Relaxed structures from a DFT study of Si on As's site at the Ga core of the Frank partial of vacancy type in GaAs (F-43m)

They can include metastable forms and reference structures, such as a clean host or a free molecule. Learned potentials proposed many of the starting structures, and made any amorphous part.

The defect in the dipole's cell (As307Ga308Si, charge -1), relaxed in r2SCAN:
616
Lattice="21.3215 -21.2769 -1.8854 20.0624 21.2769 1.9412 0 0 16.0337" pbc="T T T"
As 23.967 -11.874 0.049
Ga 26.286 -11.038 0.028
As 26.292 -8.581 0.032
Ga 28.541 -7.61 0.008
As 33.072 -7.453 0.033
Ga 7.864 -6.64 0.043
Ga 35.276 -6.246 0.05
As 28.515 -5.202 0.021
Ga 24.012 -4.541 0.041
As 7.915 -4.169 0.032
Ga 30.563 -3.882 0.047
Ga 10.278 -3.616 -0.032
Ga 3.349 -2.955 0.03
As 24.109 -2.107 0.039
Ga 29.569 -1.687 0.032
Ga 26.377 -1.226 0.026
As 3.496 -0.47 0.042
As 37.702 -0.352 0.04
As 19.098 -18.35 0.091
Ga 21.48 -17.584 0.093
As 21.579 -15.119 0.072
Ga 23.934 -14.338 0.059
Ga 16.94 -14.104 0.077
As 16.999 -11.636 0.07
Ga 19.344 -10.949 0.064
Ga 12.429 -10.404 0.077
As 19.379 -8.498 0.062
As 12.445 -7.948 0.089
Ga 21.701 -7.753 0.052
Ga 14.814 -7.39 0.059
As 21.711 -5.307 0.053
As 14.848 -4.958 0.061
Ga 17.193 -4.327 0.066
As 35.27 -3.736 0.072
Ga 37.625 -2.847 0.054
As 17.248 -1.909 0.089
Ga 19.563 -1.172 0.068
Ga 12.704 -0.594 0.094
Ga 35.32 0.479 0.108
Ga 14.957 2.117 0.216
As 12.601 1.738 0.87
Ga 9.471 7.573 1.786
As 7.358 6.186 1.938
As 14.093 7.655 1.924
As 9.533 10.03 1.875
As 16.307 11.025 1.95
Ga 11.686 11.341 1.911
Ga 27.456 -14.288 2.034
As 27.473 -11.786 2.039
Ga 29.686 -10.618 2.014
As 29.764 -8.158 2.031
Ga 25.152 -7.764 2.039
Ga 31.894 -6.769 2.039
As 25.154 -5.314 2.041
Ga 27.414 -4.384 2.026
As 31.911 -4.275 2.04
As 4.504 -3.834 2.032
Ga 6.892 -3.165 2.034
Ga 34.04 -2.816 2.047
As 27.735 -1.955 2.03
Ga 23.001 -1.249 2.048
As 7.173 -0.651 2.023
Si 34.066 -0.307 2.041
Ga 4.811 0.318 2.021
Ga 31.959 0.942 2.03
As 22.992 1.179 2.044
Ga 25.302 1.952 2.032
As 4.966 2.82 2.01
As 32.152 3.458 2.021
Ga 7.372 3.61 2.017
Ga 34.538 4.018 2.023
As 25.304 4.36 2.023
As 18.539 4.523 2.043
Ga 27.652 4.923 2.02
Ga 20.828 5.303 2.026
As 34.649 6.513 2.012
As 27.726 7.359 2.005
As 20.846 7.742 1.993
Ga 30.106 7.861 2.007
Ga 23.161 8.48 1.997
Ga 16.338 8.585 1.962
As 30.124 10.32 1.999
As 23.188 10.924 1.982
Ga 25.527 11.605 1.989
Ga 18.612 11.868 1.964
As 25.562 14.053 1.978
As 18.635 14.323 1.956
Ga 20.974 15.105 1.966
As 21.042 17.565 1.959
As 22.675 -18.408 2.102
Ga 17.923 -17.495 2.092
As 25.115 -15.147 2.066
As 18.06 -15.014 2.079
Ga 20.418 -14.278 2.077
As 20.478 -11.814 2.067
As 13.545 -11.336 2.071
Ga 22.813 -11.044 2.056
Ga 15.897 -10.717 2.073
As 22.842 -8.586 2.053
As 15.922 -8.265 2.074
As 8.958 -7.566 2.055
Ga 18.269 -7.622 2.067
Ga 11.308 -6.963 2.064
As 18.296 -5.185 2.071
As 11.324 -4.478 2.07
Ga 20.61 -4.453 2.06
Ga 13.733 -4.114 2.066
As 20.693 -2.016 2.062
As 13.708 -1.718 2.075
Ga 16.086 -1.075 2.081
Ga 38.936 0.44 2.051
As 16.258 1.316 2.092
Ga 18.525 2.094 2.062
Ga 13.995 5.263 2.127
As 11.57 4.747 2.536
As 12.745 1.499 3.386
As 10.849 6.886 3.661
Ga 12.897 8.283 3.905
As 12.891 10.714 3.923
As 15.146 14.251 3.943
As 17.496 17.601 3.948
As 19.965 20.877 3.949
Ga 26.274 -11.038 4.044
As 26.283 -8.578 4.046
As 12.447 -7.936 4.045
Ga 28.516 -7.577 4.026
As 33.077 -7.465 4.04
As 28.501 -5.18 4.038
Ga 24.016 -4.543 4.049
Ga 30.562 -3.879 4.028
As 35.27 -3.737 4.027
Ga 3.35 -2.959 4.028
Ga 29.568 -1.686 4.019
Ga 26.38 -1.231 4.041
As 3.501 -0.475 4
Ga 1.158 0.394 3.995
As 30.531 0.516 4.021
Ga 35.321 0.484 3.971
As 26.4 1.15 4.047
Ga 21.864 2.018 4.049
Ga 15.042 2.112 4.027
As 8.553 2.615 4.045
As 35.616 3.035 4.033
Ga 3.742 3.651 3.996
As 28.739 4.117 4.044
As 21.917 4.452 4.037
Ga 31.131 4.471 4.028
Ga 24.225 5.191 4.042
Ga 17.433 5.347 4.046
As 31.21 6.934 4.017
Ga 33.575 7.478 4.017
As 24.273 7.622 4.001
As 17.439 7.779 3.987
Ga 26.614 8.275 3.987
Ga 19.736 8.587 3.998
As 26.642 10.71 3.986
As 19.748 11.035 3.975
Ga 29.017 11.25 4
Ga 15.131 11.777 3.952
Ga 22.075 11.798 3.983
As 22.119 14.254 3.973
Ga 24.471 14.97 3.983
Ga 17.462 15.135 3.956
Ga 19.862 18.4 3.957
As 19.103 -18.348 4.099
Ga 21.486 -17.587 4.106
As 21.577 -15.121 4.084
Ga 23.932 -14.342 4.074
Ga 16.94 -14.111 4.08
As 23.96 -11.876 4.063
As 16.999 -11.643 4.075
Ga 19.344 -10.951 4.072
Ga 12.436 -10.392 4.059
As 19.38 -8.5 4.069
Ga 21.703 -7.755 4.059
Ga 14.812 -7.37 4.084
Ga 7.857 -6.636 4.059
Ga 35.277 -6.248 4.058
As 21.714 -5.31 4.061
As 14.839 -4.933 4.093
Ga 17.19 -4.324 4.076
As 7.9 -4.162 4.063
Ga 37.623 -2.846 4.064
As 24.111 -2.11 4.054
As 17.248 -1.905 4.066
Ga 19.562 -1.167 4.056
Ga 12.709 -0.786 4.134
As 37.701 -0.351 4.062
Ga 8.246 0.114 4.147
As 19.564 1.264 4.091
As 15.171 4.505 4.087
Ga 10.268 -3.64 4.176
Ga 11.027 3.094 4.251
As 10.353 -1.221 4.815
Ga 28.617 1.824 4.802
Ga 9.556 7.333 5.786
As 9.599 9.88 5.831
As 7.346 6.149 5.9
As 13.994 7.525 5.938
Ga 11.687 11.319 5.925
Ga 27.49 -14.309 6.047
As 27.488 -11.802 6.036
Ga 29.716 -10.662 5.956
As 29.776 -8.185 6.003
Ga 31.896 -6.772 6.034
Ga 27.413 -4.376 6.046
As 31.893 -4.264 6.041
As 4.468 -3.848 6.041
Ga 34.085 -2.942 6.042
As 27.748 -1.95 6.048
As 34.137 -0.336 6.046
Ga 4.664 0.339 6.03
Ga 31.935 0.853 6.027
Ga 25.225 1.912 6.04
As 4.949 2.822 5.999
As 32.155 3.405 6.026
Ga 7.372 3.602 6.017
Ga 34.53 4.014 6.024
As 25.344 4.342 6.029
Ga 27.676 5.061 6.024
Ga 20.811 5.292 6.042
As 34.646 6.507 6.025
As 27.711 7.459 6.012
As 20.858 7.734 5.998
Ga 30.109 7.881 6.014
Ga 16.25 8.517 5.98
Ga 23.171 8.481 6.003
As 30.132 10.336 6.007
As 23.189 10.923 5.989
As 16.282 10.979 5.961
Ga 25.533 11.586 5.996
Ga 18.591 11.845 5.975
As 25.561 14.039 5.99
As 18.625 14.307 5.963
Ga 20.966 15.097 5.972
As 21.04 17.559 5.962
As 22.689 -18.407 6.114
Ga 17.93 -17.497 6.1
As 25.134 -15.148 6.075
As 18.056 -15.014 6.089
Ga 20.414 -14.279 6.085
As 20.474 -11.814 6.077
As 13.535 -11.316 6.077
Ga 22.809 -11.042 6.067
Ga 15.896 -10.731 6.078
As 22.84 -8.584 6.064
As 15.923 -8.285 6.076
Ga 25.149 -7.76 6.051
As 8.972 -7.573 6.061
Ga 18.267 -7.628 6.074
Ga 11.357 -7.091 6.077
As 25.153 -5.31 6.054
As 18.291 -5.193 6.077
As 11.41 -4.663 6.083
Ga 20.605 -4.459 6.065
Ga 13.745 -4.01 6.1
Ga 6.835 -3.166 6.064
As 20.663 -2.025 6.067
As 13.857 -1.566 6.141
Ga 22.976 -1.26 6.054
Ga 16.206 -1.033 6.087
As 6.924 -0.635 6.084
Ga 38.957 0.444 6.052
As 22.945 1.168 6.051
As 16.058 1.37 6.133
Ga 18.39 2.109 6.079
As 18.509 4.535 6.07
Ga 13.898 5.077 6.073
As 12.108 3.433 6.385
As 10.383 -1.185 7.341
Ga 28.613 1.83 7.273
As 10.703 6.865 7.842
Ga 12.831 8.204 7.936
As 12.875 10.664 7.935
As 15.142 14.241 7.95
Ga 26.286 -11.039 8.044
As 26.292 -8.581 8.049
Ga 28.541 -7.612 8.023
As 33.07 -7.452 8.047
As 28.515 -5.205 8.039
As 7.915 -4.169 8.048
Ga 30.562 -3.88 8.047
Ga 10.278 -3.616 7.985
Ga 3.351 -2.956 8.047
Ga 26.37 -1.227 8.037
Ga 8.334 0.21 7.963
Ga 1.16 0.396 8.035
As 30.534 0.503 8.035
As 26.399 1.154 8.036
As 8.584 2.824 8.045
As 35.613 3.039 8.036
Ga 3.764 3.652 8.005
As 28.737 4.125 8.013
As 21.924 4.45 8.04
Ga 31.13 4.473 8.013
Ga 24.229 5.19 8.015
As 31.21 6.936 8.017
Ga 33.571 7.492 8.022
As 24.271 7.621 8.013
As 17.448 7.779 7.981
Ga 26.611 8.273 8.033
Ga 19.742 8.584 7.992
As 26.638 10.707 8.012
As 19.749 11.031 7.98
Ga 29.011 11.247 8.01
Ga 15.112 11.759 7.958
Ga 22.073 11.793 7.99
As 22.11 14.247 7.98
Ga 24.459 14.959 7.987
Ga 17.461 15.129 7.964
As 17.502 17.599 7.953
Ga 19.874 18.402 7.965
As 19.996 20.879 7.959
As 19.102 -18.347 8.108
Ga 21.487 -17.583 8.11
As 21.579 -15.119 8.089
Ga 23.935 -14.338 8.076
Ga 16.942 -14.106 8.094
As 23.967 -11.874 8.066
As 16.999 -11.638 8.087
Ga 19.344 -10.95 8.081
Ga 12.429 -10.404 8.094
As 19.378 -8.499 8.079
As 12.445 -7.948 8.106
Ga 21.7 -7.754 8.069
Ga 14.813 -7.39 8.075
Ga 7.865 -6.639 8.06
Ga 35.277 -6.26 8.067
As 21.709 -5.308 8.07
As 14.847 -4.958 8.077
Ga 24.011 -4.542 8.058
Ga 17.193 -4.328 8.083
As 35.281 -3.737 8.064
Ga 37.638 -2.853 8.071
As 24.104 -2.108 8.056
As 17.247 -1.909 8.105
Ga 29.551 -1.696 8.05
Ga 19.562 -1.173 8.084
Ga 12.704 -0.594 8.111
As 3.498 -0.471 8.06
As 37.708 -0.357 8.064
Ga 35.349 0.503 8.057
As 19.568 1.258 8.053
Ga 21.866 2.016 8.055
As 15.112 4.521 8.117
Ga 17.388 5.349 8.079
Ga 14.957 2.117 8.233
Ga 10.729 4.361 8.159
As 12.602 1.737 8.886
Ga 9.471 7.572 9.802
As 14.093 7.655 9.941
As 9.533 10.03 9.892
Ga 11.687 11.338 9.928
Ga 29.687 -10.62 10.031
As 29.763 -8.158 10.047
Ga 27.414 -4.385 10.043
As 4.505 -3.834 10.049
As 27.728 -1.955 10.046
As 7.175 -0.651 10.04
Ga 4.814 0.318 10.038
Ga 31.874 0.986 10.046
Ga 25.297 1.952 10.049
As 4.967 2.82 10.027
As 32.156 3.472 10.038
Ga 7.373 3.609 10.034
Ga 34.543 4.023 10.04
As 25.304 4.36 10.039
Ga 27.65 4.927 10.036
Ga 20.827 5.303 10.042
As 7.358 6.186 9.955
As 34.648 6.515 10.029
As 27.725 7.361 10.021
As 20.846 7.742 10.009
Ga 30.105 7.861 10.024
Ga 23.161 8.48 10.013
Ga 16.339 8.583 9.98
As 30.124 10.32 10.016
As 23.188 10.924 9.999
As 16.308 11.024 9.967
Ga 25.527 11.605 10.005
Ga 18.613 11.866 9.981
As 25.562 14.053 9.994
As 18.637 14.321 9.971
Ga 20.976 15.104 9.983
As 21.044 17.564 9.975
As 22.677 -18.408 10.119
Ga 17.932 -17.499 10.113
As 25.115 -15.147 10.083
As 18.059 -15.016 10.098
Ga 20.418 -14.28 10.095
Ga 27.456 -14.288 10.051
As 20.477 -11.815 10.084
As 27.473 -11.786 10.056
As 13.545 -11.337 10.087
Ga 22.812 -11.045 10.073
Ga 15.897 -10.718 10.091
As 22.841 -8.586 10.07
As 15.921 -8.266 10.091
Ga 25.151 -7.765 10.056
As 8.958 -7.566 10.071
Ga 18.269 -7.623 10.084
Ga 11.308 -6.963 10.081
Ga 31.898 -6.78 10.056
As 25.153 -5.315 10.058
As 18.295 -5.185 10.088
As 11.324 -4.478 10.086
Ga 20.609 -4.453 10.076
As 31.891 -4.272 10.057
Ga 13.733 -4.114 10.083
Ga 6.894 -3.165 10.051
Ga 34.061 -2.935 10.064
As 20.69 -2.017 10.078
As 13.708 -1.718 10.092
Ga 22.997 -1.249 10.065
Ga 16.085 -1.075 10.097
As 34.067 -0.31 10.057
Ga 38.944 0.448 10.068
As 22.989 1.179 10.061
As 16.257 1.316 10.109
Ga 18.524 2.094 10.078
As 18.539 4.523 10.06
Ga 13.995 5.262 10.144
As 11.57 4.747 10.553
As 12.745 1.499 11.402
As 10.848 6.885 11.678
Ga 12.897 8.281 11.922
As 12.891 10.713 11.94
Ga 28.517 -7.58 12.045
Ga 3.352 -2.959 12.045
Ga 29.549 -1.694 12.035
As 3.503 -0.475 12.016
Ga 1.162 0.394 12.013
Ga 15.042 2.111 12.044
Ga 3.744 3.652 12.012
As 31.21 6.934 12.034
Ga 33.575 7.478 12.038
As 24.273 7.622 12.018
As 17.44 7.778 12.003
Ga 26.613 8.276 12.005
Ga 19.736 8.585 12.015
As 26.642 10.711 12.003
As 19.75 11.033 11.992
Ga 29.016 11.25 12.017
Ga 15.132 11.772 11.969
Ga 22.076 11.797 12
As 15.149 14.248 11.96
As 22.12 14.253 11.989
Ga 24.473 14.97 12
Ga 17.466 15.129 11.973
As 17.503 17.597 11.965
Ga 19.87 18.399 11.974
As 19.968 20.876 11.966
As 19.103 -18.348 12.121
Ga 21.486 -17.587 12.124
As 21.577 -15.121 12.102
Ga 23.932 -14.342 12.091
Ga 16.94 -14.111 12.101
As 23.96 -11.876 12.08
As 16.999 -11.643 12.092
Ga 19.344 -10.951 12.089
Ga 26.274 -11.038 12.062
Ga 12.436 -10.392 12.077
As 26.283 -8.579 12.063
As 19.38 -8.5 12.086
As 12.447 -7.936 12.061
Ga 21.703 -7.755 12.076
As 33.076 -7.466 12.06
Ga 14.812 -7.37 12.101
Ga 7.858 -6.636 12.076
Ga 35.279 -6.261 12.075
As 21.713 -5.31 12.077
As 28.502 -5.182 12.054
As 14.838 -4.933 12.11
Ga 24.015 -4.544 12.066
Ga 17.189 -4.324 12.093
As 7.9 -4.162 12.08
Ga 30.56 -3.877 12.062
As 35.281 -3.738 12.069
Ga 37.637 -2.852 12.081
As 24.106 -2.11 12.069
As 17.247 -1.905 12.083
Ga 19.561 -1.167 12.073
Ga 26.374 -1.232 12.063
As 37.707 -0.355 12.072
As 30.535 0.503 12.058
Ga 35.349 0.505 12.057
As 26.398 1.149 12.061
As 19.562 1.264 12.108
Ga 21.862 2.018 12.066
As 8.553 2.615 12.062
As 35.613 3.042 12.051
As 28.738 4.119 12.059
As 15.171 4.504 12.104
As 21.916 4.452 12.054
Ga 31.129 4.472 12.059
Ga 24.224 5.191 12.059
Ga 17.433 5.346 12.063
Ga 10.268 -3.641 12.193
Ga 12.709 -0.786 12.151
Ga 8.247 0.113 12.165
Ga 11.028 3.094 12.268
As 10.353 -1.221 12.833
Ga 28.612 1.828 12.817
Ga 9.556 7.331 13.803
As 9.598 9.879 13.849
As 7.346 6.149 13.917
Ga 11.687 11.316 13.943
Ga 29.716 -10.662 13.975
As 29.776 -8.186 14.021
Ga 4.664 0.339 14.047
As 4.949 2.822 14.016
Ga 7.372 3.602 14.035
As 25.344 4.342 14.045
Ga 27.676 5.061 14.043
As 34.646 6.507 14.043
As 13.994 7.524 13.955
As 27.711 7.459 14.029
As 20.859 7.734 14.016
Ga 30.109 7.881 14.033
Ga 16.251 8.515 13.997
Ga 23.171 8.481 14.02
As 30.132 10.336 14.024
As 23.189 10.922 14.007
As 16.283 10.977 13.978
Ga 25.533 11.585 14.014
Ga 18.592 11.843 13.992
As 25.562 14.039 14.007
As 18.627 14.305 13.981
Ga 20.968 15.096 13.989
As 21.043 17.558 13.98
As 22.687 -18.407 14.132
Ga 17.92 -17.495 14.12
As 25.133 -15.148 14.092
As 18.057 -15.012 14.107
Ga 20.413 -14.278 14.103
Ga 27.49 -14.309 14.064
As 20.475 -11.813 14.094
As 27.488 -11.802 14.053
As 13.535 -11.316 14.094
Ga 22.809 -11.042 14.084
Ga 15.895 -10.73 14.096
As 22.84 -8.583 14.081
As 15.923 -8.285 14.093
Ga 25.149 -7.76 14.068
As 8.972 -7.573 14.078
Ga 18.267 -7.627 14.091
Ga 11.357 -7.091 14.094
Ga 31.896 -6.773 14.058
As 25.154 -5.31 14.07
As 18.292 -5.192 14.093
As 11.41 -4.663 14.1
Ga 20.605 -4.459 14.082
Ga 27.413 -4.376 14.062
As 31.893 -4.264 14.067
Ga 13.745 -4.01 14.117
As 4.468 -3.849 14.059
Ga 6.835 -3.166 14.081
Ga 34.085 -2.943 14.083
As 20.663 -2.025 14.084
As 27.749 -1.949 14.061
Ga 22.977 -1.259 14.073
Ga 16.206 -1.033 14.105
As 6.924 -0.635 14.101
As 34.136 -0.337 14.066
Ga 38.957 0.444 14.084
Ga 31.934 0.854 14.069
As 22.945 1.168 14.067
Ga 25.226 1.912 14.056
Ga 18.39 2.109 14.097
As 32.155 3.405 14.05
Ga 34.53 4.013 14.062
As 18.51 4.535 14.087
Ga 13.898 5.076 14.09
Ga 20.811 5.292 14.059
As 13.857 -1.566 14.159
As 16.058 1.369 14.151
As 12.108 3.432 14.402
Ga 28.618 1.826 15.287
As 10.383 -1.185 15.359
As 10.704 6.865 15.859
Ga 8.333 0.21 15.98
As 26.401 1.155 16.049
Ga 3.762 3.652 16.022
As 28.738 4.123 16.028
Ga 31.132 4.472 16.045
Ga 24.23 5.19 16.032
As 31.21 6.935 16.035
Ga 33.571 7.492 16.043
As 24.271 7.621 16.03
As 17.448 7.779 15.999
Ga 12.831 8.204 15.952
Ga 19.742 8.584 16.009
As 12.875 10.663 15.952
As 26.639 10.706 16.029
As 19.749 11.031 15.998
Ga 29.011 11.247 16.027
Ga 15.112 11.759 15.973
Ga 22.073 11.793 16.007
As 15.142 14.241 15.97
As 22.11 14.247 15.998
Ga 24.459 14.959 16.004
Ga 17.461 15.129 15.98
As 17.502 17.599 15.975
Ga 19.874 18.402 15.982
As 19.997 20.879 15.971
Ga 1.156 0.395 16.053
As 30.529 0.517 16.073
As 19.57 1.258 16.07
Ga 21.868 2.015 16.073
As 8.584 2.824 16.062
As 35.616 3.03 16.055
As 21.925 4.45 16.057
As 15.112 4.521 16.134
Ga 17.388 5.349 16.096
Ga 26.612 8.272 16.05
Ga 10.729 4.36 16.176
